cubic CSi7 (space group P-43m), neutral V(Si) (next to 1 C), 32-atom cell / DFT-PBE / average DOS within approximately ±0.4 eV of the Fermi level 0.219 states/eV per atom
trigonal Pd2Si (space group P31m), Al(Si) (site 2 of 2), 1 in 9 / RPBE / average DOS within approximately ±0.4 eV of the Fermi level 0.253 states/eV per atom
monoclinic Co2Mn3Ni7 (space group P2/m), neutral V(Ni) (site 5 of 5), 24-atom cell / r²SCAN+rVV10 / average DOS within approximately ±0.4 eV of the Fermi level 0.709 states/eV per atom / DOS spin polarization near EF -46.38 % / total spin moment per cell 38.15 Bohr magnetons / max. atomic spin moment ms 3.614 Bohr magnetons
tetragonal GeHf2 (space group I4/mcm), Zr(Hf), 6.25% Zr / DFT-PBEsol / average DOS within approximately ±0.4 eV of the Fermi level 0.439 states/eV per atom
Ta3Sb (space group Pm-3n) / WC / average DOS within approximately ±0.4 eV of the Fermi level 0.468 states/eV per atom
C15 HfZn2, Ta(Hf), 12.5% Ta / DFT (r2SCAN) / average DOS within approximately ±0.4 eV of the Fermi level 0.847 states/eV per atom
cubic Fe4LaP12 (space group Im-3) / DFT-PBE (remark: doubtful) / average DOS within approximately ±0.4 eV of the Fermi level 0.307 states/eV per atom
orthorhombic ordered W0.5Mo0.5Si2 (space group Cmmm), neutral V(Mo), 36-atom cell / AM05 / average DOS within approximately ±0.4 eV of the Fermi level 0.123 states/eV per atom
tetragonal Al2NbRu4Ti (space group P4/mmm), Zn(Al) (site 1 of 2), 1 in 8 / DFT-PBEsol / average DOS within approximately ±0.4 eV of the Fermi level 0.667 states/eV per atom
tetragonal ordered Hf0.75Zr0.25N (space group I4/mmm), C(N) (next to 5 Hf and 1 Zr), 6.25% C / DFT-PBE / average DOS within approximately ±0.4 eV of the Fermi level 0.296 states/eV per atom
monoclinic Hf5N6Zr (space group P2/m), O(N) (site 2 of 4), 1 in 12 / DFT-PBEsol / average DOS within approximately ±0.4 eV of the Fermi level 0.302 states/eV per atom
hexagonal BaPtSb (space group P-6m2) / LAK (remark: doubtful) / average DOS within approximately ±0.4 eV of the Fermi level 0.517 states/eV per atom
hexagonal C2SiTa (space group P63mc), neutral Si(Ta), 32-atom cell / DFT (r2SCAN) / average DOS within approximately ±0.4 eV of the Fermi level 0.290 states/eV per atom
triclinic P2PtSn3 (space group P1), Ge(P) (site 1 of 4), 25% Ge / DFT (r2SCAN) / average DOS within approximately ±0.4 eV of the Fermi level 0.270 states/eV per atom
hexagonal Se2Te2VW (space group P-6m2), I(Te), 1 in 8 / DFT-PBE / average DOS within approximately ±0.4 eV of the Fermi level 0.285 states/eV per atom / DOS spin polarization near EF -40.32 % / total spin moment per cell 3 Bohr magnetons / max. atomic spin moment ms 1.064 Bohr magnetons
tetragonal N3NbTi2 (space group I4/mmm), neutral V(Nb), 30-atom cell / DFT (r2SCAN) / average DOS within approximately ±0.4 eV of the Fermi level 0.366 states/eV per atom
cubic In3N4Y (space group Pm-3m), neutral In(Y), 32-atom cell / DFT (r2SCAN) / average DOS within approximately ±0.4 eV of the Fermi level 0.015 states/eV per atom
hexagonal N2TaW (space group P-6m2), neutral N(i), 36-atom cell / DFT-PBEsol / average DOS within approximately ±0.4 eV of the Fermi level 0.348 states/eV per atom
MoReS4 (space group C2/m) / DFT (LDA) / average DOS within approximately ±0.4 eV of the Fermi level 0.392 states/eV per atom
rhombohedral Al4CuRu (space group R-3m) / MS2 / average DOS within approximately ±0.4 eV of the Fermi level 0.384 states/eV per atom
tetragonal ordered Si1.5Ge0.5C (space group I-4m2), P(Ge), 1 in 5 / r²SCAN+rVV10 / average DOS within approximately ±0.4 eV of the Fermi level 0.102 states/eV per atom
hexagonal HgNa6Sb (space group P-6m2), neutral O(i), 24-atom cell / SCAN / average DOS within approximately ±0.4 eV of the Fermi level 0.331 states/eV per atom
cubic Al2Y (space group Fd-3m), Sn(Al), 1 in 16 / DFT (r2SCAN) / average DOS within approximately ±0.4 eV of the Fermi level 0.420 states/eV per atom
TaCrAlC (space group P-3m1), Ti substituting for Ta, 25% Ti / DFT (r2SCAN) (remark: doubtful: the average over energy may be far from the value at the Fermi level itself, and can even change the other way) / average DOS within approximately ±0.4 eV of the Fermi level 0.485 states/eV per atom